[r²SCAN+rVV10] a free-standing (010) film of 6 cation layers cut from polar orthorhombic (Pca21) Hf0.5Zr0.5O2, polar axis c, Hf and Zr in alternate planes, 2×1 cell, bare, doped with 2 Gd for Hf and 1 O vacancy per 53 Å² cell, dopants in the outermost cation layer (remark: this method missed its lab check; the doped film is only metastable with the dopants in the middle; includes a rearrangement of a face with the dopants in the middle): segregation energy relative to the film center (negative if favorable) = -0.026 eV per Gd